{"formula": "cubic Cd1 Gd2 Se4", "sg": "Fd3̄m, No. 227", "xc": "DFT-r2SCAN", "largest atomic moment [μB]": 6.99, "magnetisation [T]": 0.00, "lead of parallel spins over the best other order [meV per magnetic atom]": -2}
{"formula": "hexagonal Gd1 Ru3 Si2", "sg": "P6/mmm, No. 191", "xc": "DFT-PBE", "largest atomic moment [μB]": 7.00, "magnetisation [T]": 0.76, "size of the spin polarisation at Fermi level [%]": 22, "lead of parallel spins over the best other order [meV per magnetic atom]": 9}